formula & system & theory & remark & ΔG⦵ at 25 °C [kJ mol⁻¹] \\
\hline
the aqueous conversion of [YF4(OH)(H2O)2]²⁻ (pentagonal bipyramidal, singlet) to [YF4(OH)]²⁻ (trigonal bipyramidal, singlet) & balanced by liquid water & r2SCAN-D4/SMD//B3LYP-D4 with no outer waters & not checked against measurements & -7.0 \\
the aqueous conversion of [Pb(CH2N5)(H2O)4]⁺ (roughly square pyramidal, singlet, ligand bound by 1 ring N) to [Pb(CH2N5)(H2O)3]⁺ (seesaw, singlet, ligand bound by 1 ring N) & balanced by liquid water; ligand, in any protonation state: 5-aminotetrazolate & ωB97M-V/SMD//B3LYP-D4 with no outer waters & not checked against measurements & 0.9 \\
the aqueous conversion of [Bi(OH)2(H2O)4]⁺ (roughly octahedral, singlet) to [Bi(OH)2(H2O)3]⁺ (square pyramidal, singlet) & balanced by liquid water & r2SCAN-D4/SMD//B3LYP-D4 with no outer waters & not checked against measurements & -11.0 \\
aqueous conversion of [MoF2(OH)2(H2O)2] (distorted octahedral, triplet) to [MoF2(OH)2(H2O)] (trigonal bipyramidal, triplet) & reaction balanced with liquid water & PBE0-D3(BJ)/SMD//B3LYP-D4 with no outer waters & not checked against measurements & 1.1 \\
aqueous conversion of [Ni(C4H13N3)(H2O)3]²⁺ (octahedral, triplet, ligand bound by 3 amine N) to [Ni(C4H13N3)(H2O)]²⁺ (square planar, singlet, ligand bound by 3 amine N) & balanced by liquid water; ligand, in any protonation state: diethylenetriamine & PBE0-D3(BJ)/SMD//B3LYP-D4 with no outer waters & not checked against measurements & 48.4 \\
aqueous conversion of [TiCl(H2O)5]³⁺ (octahedral, singlet) to [TiCl(H2O)7]³⁺ (square antiprismatic, singlet) & reaction balanced with liquid water & r2SCAN-D4/SMD//B3LYP-D4 with no outer waters & not checked against measurements & 25.6 \\
aqueous conversion of [Cu(C4H5NO4)(H2O)3] (octahedral, doublet, ligand bound by 1 amine N and 2 carboxyl O) to [Cu(C4H5NO4)(H2O)] (square planar, doublet, ligand bound by 1 amine N and 2 carboxyl O) & balanced by liquid water; ligand, in any protonation state: iminodiacetate & r2SCAN-D4/SMD//B3LYP-D4 with no outer waters & not checked against measurements & 0.8 \\
the aqueous conversion of [SiO(H2SiO4)(H3SiO4)(OH)]²⁻ (tetrahedral, singlet, ligand bound by 2 O, protonated at O ×5) to [Si(H2SiO4)2(OH)2]²⁻ (tetrahedral, singlet, ligand bound by 2 O, protonated at O ×4) & balanced by liquid water; ligand, in any protonation state: silicate & LC-ωPBE-D3(BJ)/SMD//B3LYP-D4 with no outer waters & not checked against measurements & 9.7 \\
aqueous conversion of [Ta(C2H4NO2)(OH)4] (distorted octahedral, singlet, ligand bound by 1 O on N and 1 carbonyl O, protonated at amide N) to [Ta(C2H4NO2)(OH)4(H2O)] (pentagonal bipyramidal, singlet, ligand bound by 1 O on N and 1 carbonyl O, protonated at amide N) & balanced by liquid water; ligand, in any protonation state: acetohydroxamate & r2SCAN-D4/SMD//B3LYP-D4 with no outer waters & not checked against measurements & 21.1 \\
aqueous conversion of [CaCl(OH)(H2O)5] (distorted pentagonal bipyramidal, singlet) to [CaCl(OH)(H2O)4] (octahedral, singlet) & reaction balanced with liquid water & ωB97M-V/SMD//B3LYP-D4 with no outer waters & not checked against measurements & -12.1 \\
aqueous conversion of [NbOF3(OH)(H2O)]⁻ (distorted octahedral, singlet) to [NbOF3(OH)]⁻ (square pyramidal, singlet) & reaction balanced with liquid water & LC-ωPBE-D3(BJ)/SMD//B3LYP-D4 with no outer waters & not checked against measurements & 2.4 \\
the aqueous conversion of [TiO(C2H4NO2)(OH)2(H2O)]⁻ (distorted octahedral, singlet, ligand bound by 1 amine N and 1 carboxyl O) to [TiO(C2H4NO2)(OH)2]⁻ (square pyramidal, singlet, ligand bound by 1 amine N and 1 carboxyl O) & balanced by liquid water; ligand, in any protonation state: glycinate & LC-ωPBE-D3(BJ)/SMD//B3LYP-D4 with no outer waters & not checked against measurements & -9.7 \\